DFT results

tetragonal yttrium oxyfluoride | DFT (r2SCAN) | square root of the c-axis mean-square displacement (MSD) of Y at 298 K: 0.065 Å | root mean square atomic displacement (Y, ⊥ c, 298 K): 0.066 Å | square root of the c-axis mean-square displacement (MSD) of O at 298 K: 0.083 Å | root mean square atomic displacement (O, ⊥ c, 298 K): 0.070 Å | square root of the c-axis mean-square displacement (MSD) of F at 298 K: 0.089 Å | root mean square atomic displacement (F, ⊥ c, 298 K): 0.115 Å
Al2Ge2O7 (space group C2/c) | DFT (r2SCAN) | single-axis rms displacement u_rms (Al, 0 K): 0.043 Å | single-axis rms displacement u_rms (Ge, 0 K): 0.035 Å | single-axis rms displacement u_rms (O, 0 K): 0.056 Å
SnScAuS3 (space group Cmcm), at 300 K | DFT (r2SCAN) | median speed of the phonons responsible for heat conduction along the easiest heat-flow direction: 2.0 km/s | κ-weighted median phonon lifetime for transport along the most conductive direction: 1.1 ps
CoNd2BaS5 (space group I4/mcm) | DFT (r2SCAN) | specific heat c_v at 298 K: 0.324 J/(g K)
RhV3O9 (space group C2/c) | DFT (r2SCAN) (remark: without LO-TO splitting) | top zone-centre optical mode: 988 cm⁻¹
BeCd3Te4 (space group I-42m) | DFT (r2SCAN) (remark: signs depend on the cell's orientation) | SHG coefficient d14: -45.6 pm/V
Ga2Co3Ge (space group Cmmm) | DFT (r2SCAN) | wavenumber shift per unit pressure of the highest-lying mode: 3.2 cm-1/GPa | mode gamma of the highest-energy phonon: 2.23 | lowest mode Grüneisen constant from 50 cm-1 upwards: 1.2 | bulk modulus of elasticity: 186 GPa
ordered Mg0.5Zn0.5O (space group P3m1) | DFT (r2SCAN) | vibrational free energy F_vib at T = 50 K: 64 meV atom⁻¹ | vibrational free energy F_vib at T = 100 K: 63 meV atom⁻¹ | vibrational free energy F_vib at T = 200 K: 54 meV atom⁻¹ | vibrational free energy F_vib at T = 298 K: 38 meV atom⁻¹ | vibrational free energy F_vib at T = 600 K: -48 meV atom⁻¹ | vibrational free energy F_vib at T = 1000 K: -217 meV atom⁻¹
ordered ZnSe0.2S0.8 (space group P3m1), at 300 K | DFT (r2SCAN) | 50% quantile of the κ_L-weighted phonon frequency distribution for a 100 nm grain size: 69 cm⁻¹ | 90% quantile of the κ_L-weighted phonon frequency distribution for a 100 nm grain size: 134 cm⁻¹
Y13La3O24 (space group P1) | DFT (r2SCAN) | ε_s: 14
CoLaN3 (space group P-1) | r2SCAN and HSE06 | centre of the most intense infrared absorption band: 1738 cm⁻¹ | integrated IR intensity (strongest peak): 7871 km/mol | total intensity of the IR-active modes: 10385 km/mol | highest longitudinal-optic (LO) polar mode frequency: 1862 cm⁻¹
AuSbF6 (space group Fm-3m), holes | r2SCAN + SOC (remark: The undoped crystal's own electrons and holes change the coefficient by 10 μV/K or more up to 10²⁰ per cm³ at 600 K and up to 10²⁰ at 900 K, and the second set's often at heavier doping and lower temperature too. Those values, of which some even have their sign reversed, hang on the gap, and on giving electrons and holes the same relaxation time. r2SCAN usually makes a gap too narrow. HSE06 gives these bands a gap of 1.70 eV) | peak relaxation-time-normalized power factor at 300 K: 26 ×10¹⁰ W/(m K² s) | peak relaxation-time-normalized power factor at 600 K: 28 ×10¹⁰ W/(m K² s) | peak relaxation-time-normalized power factor at 900 K: 25 ×10¹⁰ W/(m K² s)
AuRbO2 (space group Cmcm) | DFT (r2SCAN) | dimensionless Fröhlich coupling strength for electrons: 4.67 | electron polaron stabilization energy: 148 meV | polaron mass for electrons: 7.1 m0 | hole Fröhlich coupling constant: 6.54 | average LO phonon energy: 30 meV
Al16Ru7Ti6 (space group Fm-3m) | DFT (r2SCAN) | wavenumber shift per unit pressure of the highest-lying mode: 4.9 cm-1/GPa | mode gamma of the highest-energy phonon: 1.85 | lowest mode Grüneisen constant from 50 cm-1 upwards: -0.2 | bulk modulus of elasticity: 152 GPa
BiScS3 (space group P21/m) | r2SCAN and r2SCAN+rVV10 | highest longitudinal-optic (LO) polar mode frequency: 380 cm⁻¹
CdCl2-type nickel chloride | r2SCAN+U+rVV10 | highest phonon frequency ω_max: 304 cm⁻¹ | ω_LO,max at Γ: 297 cm⁻¹ | phonon band center: 197 cm⁻¹ | Debye temperature from the mean phonon frequency: 378 K | largest gap in the vibrational density of states (VDOS): 0 cm⁻¹ | ZPE: 36.6 meV atom⁻¹
PtCaGeO6 (space group P-31c), at 600 K | DFT (r2SCAN) | lattice thermal conductivity κ_L of an individual 100 nm crystallite along the a axis: 4.7 W/(m K) | κ_L ∥ b (within one 100 nm grain): 4.7 W/(m K) | κ_L along c in a single 100 nm grain: 1.5 W/(m K)
Cu5YBa2S6 (space group C2/m) | r2SCAN + SOC (remark: The undoped crystal's own electrons and holes change the coefficient by 10 μV/K or more up to 10¹⁸ per cm³ at 900 K, and the second set's often at heavier doping and lower temperature too. Those values hang on the gap, and on giving electrons and holes the same relaxation time. r2SCAN usually makes a gap too narrow. HSE06 gives these bands a gap of 1.83 eV) | intrinsic thermopower along the most conductive direction at 600 K: -328 μV/K | intrinsic thermopower along the most conductive direction at 900 K: -304 μV/K | undoped Seebeck coefficient along the second-best conducting direction at 600 K: -709 μV/K | undoped Seebeck coefficient along the second-best conducting direction at 900 K: -554 μV/K | intrinsic thermopower along the third most conductive direction at 600 K: 872 μV/K | intrinsic thermopower along the third most conductive direction at 900 K: 452 μV/K
BiCa2F (space group P21/c), Ca 2p core level, reference: calcium, in space group 225 | DFT (r2SCAN) | BE relative to the VBM: 346.32 eV | core-level shift: 0.12 eV | core-level shift excluding final-state screening: -0.96 eV | final-state contribution to the core-level shift: 1.07 eV
Co2Na5S4Br (space group I4mm), at 300 K | DFT (r2SCAN) | cubic anharmonic force as a percentage of the harmonic force at classical thermal displacements: 26 | 4ph percentage of the scattering rate of heat-carrying modes: 13 | percent of lattice heat conduction due to interband phonon tunneling: 15
CH5MnO4P (space group Pnma) | r2SCAN+rVV10 | spontaneous polarization P_s: 0.0 μC/cm2
Mg2CaP2 (space group P-3m1), holes in the valence band | HSE06 + SOC | absolute Seebeck coefficient S(T = 600 K) at doping level N = 1e+18 cm⁻³: 560 μV/K | absolute Seebeck coefficient S(T = 600 K) at doping level N = 1e+19 cm⁻³: 365 μV/K | absolute Seebeck coefficient S(T = 600 K) at doping level N = 1e+20 cm⁻³: 199 μV/K | absolute Seebeck coefficient S(T = 600 K) at doping level N = 1e+21 cm⁻³: 90 μV/K
NiGd6Te2 (space group P-62m) | r2SCAN+rVV10 | single-axis rms displacement u_rms (Gd, 298 K): 0.096 Å | single-axis rms displacement u_rms (Ni, 298 K): 0.126 Å | single-axis rms displacement u_rms (Te, 298 K): 0.090 Å
4H-silicon carbide (space group P63mc) | DFT (r2SCAN) | wavenumber shift per unit pressure of the highest-lying mode: 4.4 cm-1/GPa | mode gamma of the highest-energy phonon: 1.07 | lowest mode Grüneisen constant from 50 cm-1 upwards: -0.04 | bulk modulus of elasticity: 228 GPa [expt.: bulk modulus 220 GPa (4H, 300 K, adiabatic, from measured elastic constants)]